Ga–O bond cleavage by HCl in the gallium silicate cluster model Ga(OH)2(H2O)-OSi(OH)3 in aqueous solution, 3 further explicit waters, etchant at 1 mol/L, its parts already together, a path on which the metal first binds the new group / ωB97M-V/C-PCM//B3LYP-D4 (remark: this method missed its lab check; the metal has fewer neighbors than in many solids, so may react far more easily than its film; the metal may hold too few waters; ωB97M-V's barriers on metals are below measured ones; forms with a further bridge, which can be much lower, were left out) / overall free-energy barrier ΔG‡ (25 °C, largest climb from the reactants or any earlier minimum) 29.8 kJ/mol / log₁₀(k_TST/s⁻¹) per bond (25 °C, [preassociated etchant] = 1 M) 7.6
the aqueous cleavage of the In-P bond of In(OH)2(H2O)-PH2 (a cluster model of InP) by water, 1 further explicit water, in pure water, hydrolysis / ωB97M-V/SMD//B3LYP-D4 (remark: this method missed its lab check; the metal has fewer neighbors than in many solids, so may react far more easily than its film; the metal may hold too few waters; ωB97M-V's barriers on metals are below measured ones) / overall free-energy barrier ΔG‡ (25 °C, largest climb from the reactants or any earlier minimum) 98.9 kJ/mol / log10 of the Eyring rate constant per bond (s⁻¹) in pure water at 25 °C -4.5
Mo–O bond cleavage in MoO2(OH)-OMoO2OH (a cluster model of MoO3) by HF in aqueous solution, 3 further explicit waters, etchant at 1 mol/L, a path on which the metal first binds the new group / DLPNO-CCSD(T)/CBS//B3LYP-D4 plus ωB97M-V/SMD solvation (remark: this method missed its lab check; the metal has fewer neighbors than in many solids, so may react far more easily than its film; the metal may hold too few waters; ωB97M-V's barriers on metals are below measured ones; forms with a further bridge, which can be much lower, were left out) / overall free-energy barrier ΔG‡ (25 °C, largest climb from the reactants or any earlier minimum) 87.6 kJ/mol / decadic logarithm of the Eyring–Polanyi rate per bond in s⁻¹ at 25 °C with etchant at 1 mol dm⁻³ -2.6
the aqueous cleavage of the Hf-O bond of Hf(OH)3-OHf(OH)3 (a cluster model of HfO2) by HF, 3 further explicit waters, etchant at 1 mol/L, a path on which the metal first binds the new group / LC-ωPBE-D3(BJ)/SMD//B3LYP-D4 (remark: this method missed its lab check; the metal has fewer neighbors than in many solids, so may react far more easily than its film; the metal may hold too few waters; ωB97M-V's barriers on metals are below measured ones; forms with a further bridge, which can be much lower, were left out) / overall free-energy barrier ΔG‡ (25 °C, largest climb from the reactants or any earlier minimum) 57.1 kJ/mol / decadic logarithm of the Eyring–Polanyi rate per bond in s⁻¹ at 25 °C with etchant at 1 mol dm⁻³ 2.8
aqueous oxidation of the Si-Si bond of SiH-Si across the dimer of a nine-atom cage cut from Si(100) and capped with H (a cluster model of silicon) by HO2⁻, 3 further explicit waters, etchant at 1 mol/L, an alternative to the lowest path found, multistep oxidation / PBE0-D3(BJ)/SMD//B3LYP-D4 (remark: this method missed its lab check) / overall free-energy barrier ΔG‡ (25 °C, largest climb from the reactants or any earlier minimum) 41.6 kJ/mol
B–O bond scission by H3PO4(aq) in the B(OH)2-OSi(OH)3 cluster model of borosilicate glass, 3 further explicit waters, etchant at 1 mol/L, an alternative to the lowest path found, associative path / LC-ωPBE-D3(BJ)/SMD//B3LYP-D4 (remark: this method missed its lab check) / overall free-energy barrier ΔG‡ (25 °C, largest climb from the reactants or any earlier minimum) 54.4 kJ/mol
aqueous cleavage of the In-O bond of In(OH)2(H2O)-OZn(OH)(H2O)2 (a cluster model of an oxide of In, Ga, Zn or Sn, such as IGZO or ITO) by oxalic acid, 3 further explicit waters, etchant at 1 mol/L, a path on which the metal first binds the new group / r²SCAN-D4/SMD//B3LYP-D4 (remark: this method missed its lab check; the metal has fewer neighbors than in many solids, so may react far more easily than its film; the metal may hold too few waters; ωB97M-V's barriers on metals are below measured ones; forms with a further bridge, which can be much lower, were left out) / overall free-energy barrier ΔG‡ (25 °C, largest climb from the reactants or any earlier minimum) 40.5 kJ/mol / decadic logarithm of the Eyring–Polanyi rate per bond in s⁻¹ at 25 °C with etchant at 1 mol dm⁻³ 5.7
the aqueous cleavage of the Al-O bond of Al(OH)2(H2O)-OAl(OH)2(H2O) (a cluster model of Al2O3) by water, 3 further explicit waters, in pure water, hydrolysis / LC-ωPBE-D3(BJ)/SMD//B3LYP-D4 (remark: this method missed its lab check; the metal has fewer neighbors than in many solids, so may react far more easily than its film; the metal may hold too few waters; ωB97M-V's barriers on metals are below measured ones; forms with a further bridge, which can be much lower, were left out) / overall free-energy barrier ΔG‡ (25 °C, largest climb from the reactants or any earlier minimum) 34.9 kJ/mol / log10 of the Eyring rate constant per bond (s⁻¹) in pure water at 25 °C 6.7
OH⁻-mediated In–O bond cleavage in the In(OH)2(H2O)-OSi(OH)3 cluster model of indium silicate in aqueous solution, 3 further explicit waters, etchant at 1 mol/L, hydrolysis / r²SCAN-D4/SMD//B3LYP-D4 (remark: this method missed its lab check; the metal has fewer neighbors than in many solids, so may react far more easily than its film; the metal may hold too few waters; ωB97M-V's barriers on metals are below measured ones; forms with a further bridge, which can be much lower, were left out) / overall free-energy barrier ΔG‡ (25 °C, largest climb from the reactants or any earlier minimum) 25.3 kJ/mol / decadic logarithm of the Eyring–Polanyi rate per bond in s⁻¹ at 25 °C with etchant at 1 mol dm⁻³ 8.4
aqueous Ga-O scission with F⁻ as the etching species (GaF2(H2O)-OGa(OH)2(H2O) cluster for Ga2O3), 3 further explicit waters, etchant at 1 mol/L, a path on which the metal first binds the new group / PBE0-D3(BJ)/SMD//B3LYP-D4 (remark: this method missed its lab check; the metal has fewer neighbors than in many solids, so may react far more easily than its film; the metal may hold too few waters; ωB97M-V's barriers on metals are below measured ones; forms with a further bridge, which can be much lower, were left out) / overall free-energy barrier ΔG‡ (25 °C, largest climb from the reactants or any earlier minimum) 26.7 kJ/mol / decadic logarithm of the Eyring–Polanyi rate per bond in s⁻¹ at 25 °C with etchant at 1 mol dm⁻³ 8.1
HF2⁻-mediated Ga–O bond cleavage in the Ga(OH)2(H2O)-OSi(OH)3 cluster model of gallium silicate in aqueous solution, 3 further explicit waters, etchant at 1 mol/L, a path on which the metal first binds the new group / ωB97M-V/C-PCM//B3LYP-D4 (remark: this method missed its lab check; the metal has fewer neighbors than in many solids, so may react far more easily than its film; the metal may hold too few waters; ωB97M-V's barriers on metals are below measured ones; forms with a further bridge, which can be much lower, were left out) / overall free-energy barrier ΔG‡ (25 °C, largest climb from the reactants or any earlier minimum) 36.5 kJ/mol / decadic logarithm of the Eyring–Polanyi rate per bond in s⁻¹ at 25 °C with etchant at 1 mol dm⁻³ 6.4
Si-F cleavage by NH3(aq) in SiF3-F, 3 further explicit waters, etchant at 1 mol/L, associative path / ωB97M-V/SMD//B3LYP-D4 (remark: this method missed its lab check) / overall free-energy barrier ΔG‡ (25 °C, largest climb from the reactants or any earlier minimum) 75.8 kJ/mol / decadic logarithm of the Eyring–Polanyi rate per bond in s⁻¹ at 25 °C with etchant at 1 mol dm⁻³ -0.5
silicon–carbon bond cleavage by HF under aqueous conditions for SiC or SiCO modeled as the cluster Si(OH)3-CH2SiH3, 3 further explicit waters, etchant at 1 mol/L, dissociative path / LC-ωPBE-D3(BJ)/SMD//B3LYP-D4 (remark: this method missed its lab check) / overall free-energy barrier ΔG‡ (25 °C, largest climb from the reactants or any earlier minimum) 157.5 kJ/mol / decadic logarithm of the Eyring–Polanyi rate per bond in s⁻¹ at 25 °C with etchant at 1 mol dm⁻³ -14.8
Ge-Ge scission by OH⁻(aq) (Ge model cluster: GeH(OH)2-GeH3), 3 further explicit waters, etchant at 1 mol/L, associative path / PBE0-D3(BJ)/SMD//B3LYP-D4 (remark: this method missed its lab check; ωB97M-V's barriers for Ge and SiGe are far above those from measured etch rates) / overall free-energy barrier ΔG‡ (25 °C, largest climb from the reactants or any earlier minimum) 71.9 kJ/mol / decadic logarithm of the Eyring–Polanyi rate per bond in s⁻¹ at 25 °C with etchant at 1 mol dm⁻³ 0.2
HF2⁻-induced splitting of Ga(OH)F(H2O)-OGa(OH)2(H2O) (Ga2O3 model cluster) at its Ga–O bond under aqueous conditions, 3 further explicit waters, etchant at 1 mol/L, a path on which the metal first binds the new group / LC-ωPBE-D3(BJ)/SMD//B3LYP-D4 (remark: this method missed its lab check; the metal has fewer neighbors than in many solids, so may react far more easily than its film; the metal may hold too few waters; ωB97M-V's barriers on metals are below measured ones; forms with a further bridge, which can be much lower, were left out) / overall free-energy barrier ΔG‡ (25 °C, largest climb from the reactants or any earlier minimum) 35.9 kJ/mol / decadic logarithm of the Eyring–Polanyi rate per bond in s⁻¹ at 25 °C with etchant at 1 mol dm⁻³ 6.5
HF-mediated Si–N bond cleavage in the Si(NH2)2(OH)-N(SiH3)2 cluster model of SiN_x in water, 3 further explicit waters, etchant at 1 mol/L, an alternative to the lowest path found, associative path / PBE0-D3(BJ)/SMD//B3LYP-D4 (remark: this method missed its lab check; ωB97M-V's Si-N barriers are far below those from measured etch rates) / overall free-energy barrier ΔG‡ (25 °C, largest climb from the reactants or any earlier minimum) 82.2 kJ/mol